## InGaAl2N4 (space group Cm), neutral Ga vacancy (site 2 of 2), 32-atom cell
PBEsol results
net spin magnetisation per cell: 3 Bohr magnetons
max. atomic spin moment ms: 0.495 Bohr magnetons

## Cd4S3Se (space group Pmm2), Mn substituting for Cd (next to 4 S), 1 in 16
PBE results
net spin magnetisation per cell: 5 Bohr magnetons
max. atomic spin moment ms: 4.097 Bohr magnetons

## SnBiSbTe4, neutral Sb vacancy in a sheet, 28-atom cell
PBE results
remark: doubtful: the moment doesn't fit the electron count, so bands are partly filled on this k-mesh
net spin magnetisation per cell: 0.760 Bohr magnetons
max. atomic spin moment ms: 0.063 Bohr magnetons

## ordered Mg0.5Zn0.5O (space group No. 156), V_Zn⁰, 36-atom cell
optB88-vdW results
net spin magnetisation per cell: 2 Bohr magnetons
max. atomic spin moment ms: 0.231 Bohr magnetons